We ran PET-OMat-S (machine-learned potential) on Hf2Zr2NbVN6 [P3m1, no. 156] (1/1 superlattice) (remark: not the ground state) and found that its elastic stiffness coefficient c44 is 168.3 GPa, its ν_H is 0.282, its v_L (polycrystal) is 6.608 km/s, its transverse elastic wave velocity in the polycrystal is 3.642 km/s and its elastic Debye temperature θ_D is 538.6 K. When ordered W0.5Mo0.5SeS [P-6m2, no. 187] (2/2 superlattice) is calculated with rev-vdW-DF2, the elastic stiffness coefficient c44 is 14.82 GPa, the maximum phonon frequency at Γ (simulation cell) is 416.4 1/cm and the ν_H is 0.217. We ran EAM (force field) on NiAgCu2 [I4/mmm, no. 139] and found that its elastic stiffness coefficient c44 is 44.69 GPa. We ran PET-OMAD-S (machine-learned potential) on HgZnSiSe4 [I-4] and found that its elastic stiffness coefficient c44 is 20.57 GPa, its ν_H is 0.281, its v_L (polycrystal) is 3.328 km/s, its transverse elastic wave velocity in the polycrystal is 1.835 km/s and its elastic Debye temperature θ_D is 210.8 K. We ran MACE-MPA-0 (machine-learned potential) on Cd2MnNiO4 [P3m1] (1 + 1 superlattice) (remark: not the ground state) and found that its elastic stiffness coefficient c44 is 12.94 GPa. We ran rev-vdW-DF2 on ZrSSe [P3m1, no. 156] and found that its elastic stiffness coefficient c44 is 12.09 GPa. When SrPtAl [P-6m2] is calculated with PET-OMat-S (machine-learned potential), the elastic stiffness coefficient c44 is 21.20 GPa, the maximum phonon frequency at Γ (simulation cell) is 303.1 1/cm, the ν_H is 0.377, the v_L (polycrystal) is 3.278 km/s, the transverse elastic wave velocity in the polycrystal is 1.457 km/s and the elastic Debye temperature θ_D is 167.2 K. We ran EAM (force field) on PtNiCu [P3m1] and found that its elastic stiffness coefficient c44 is 47.09 GPa and its maximum phonon frequency at Γ (simulation cell) is 264.8 1/cm.